DFT results

## CuAu-type In0.5Ga0.5As, defect pair of a silicon atom occupying an indium lattice site and a gallium vacancy defect, q = -2, mostly random alloy modeled by alternating In/Ga (001) layers
r²SCAN results
remark: such values missed their lab check, which had only other elements; one k-point can split like atoms by about 0.3 eV
initial-state In 3d binding-energy shift from the perfect crystal (one atom 3.4 Å from the defect's centre): -0.39 eV
initial-state Ga 2p binding-energy shift from the perfect crystal (one atom 3.4 Å from the defect's centre): -0.41 eV
initial-state In 3d binding-energy shift from the perfect crystal (one atom 3.5 Å from the defect's centre): -0.44 eV
initial-state Ga 2p binding-energy shift from the perfect crystal (one atom 3.5 Å from the defect's centre): -0.45 eV
initial-state In 3d binding-energy shift from the perfect crystal (mean over 2 atoms 4.6 Å from the defect's centre): -0.54 eV
initial-state In 3d binding-energy shift from the perfect crystal (mean over 2 atoms 5.4 Å from the defect's centre): -0.56 eV